{"compound": "amorphous In-Zn oxide (In:Zn = 1:2)", "system": "O atom (bonded to 2 In and 1 Zn; to 2 In and 2 Zn without the defect; 2.63 Å from the defect) at an O vacancy holding one H (charge +1; as H on metal; the missing O was bonded to 3 In and 2 Zn; nearest metals Zn at 1.9 Å, In at 2.1 Å, In at 2.5 Å, In at 2.7 Å and Zn at 2.7 Å)", "method": "r²SCAN", "remark": "such values missed their lab check; a learned potential made the glass", "electric quadrupole coupling constant C_Q of the O-17 nucleus [MHz]": 4.45, "quadrupole asymmetry parameter η": 0.59}
{"compound": "PtAl2 (platinum dialuminide)", "space_group": "Fm-3m, #225", "system": "vacancy-mediated migration of Co, substituting for Al, as a complex with a vacant Al site", "method": "RPBE on r2SCAN geometries", "remark": "not checked against measurements; activation energies built on it missed their lab check", "Em along [1-10] [eV]": 1.16, "upper bound on the barrier to 3D long-range migration, Em [eV]": 1.16, "energy of the highest solute–vacancy exchange transition state above the lowest-energy solute–vacancy pair [eV]": 1.16}
{"compound": "ferroelectric lithium niobate", "space_group": "R3c, #161", "system": "Ag incorporated on the Nb sublattice", "method": "HSE06", "d_min(Ag–O), q = +3 [angstrom]": 1.94, "distance of the Ag atom from the lattice site, charge +3 [angstrom]": 0.31, "d_min(Ag–O), q = 0 [angstrom]": 1.96, "distance of the Ag atom from the lattice site, charge 0 [angstrom]": 0.16, "d_min(Ag–O), q = -1 [angstrom]": 1.97, "distance of the Ag atom from the lattice site, charge -1 [angstrom]": 0.13}
{"compound": "single Na adatom on H-terminated Si(111) (one H per surface Si atom)", "method": "r2SCAN+rVV10", "remark": "this method missed its lab check on metal adatoms; may depend on the cell and k-mesh", "E_ads (vs. isolated atom, negative = bound) [eV]": -0.909}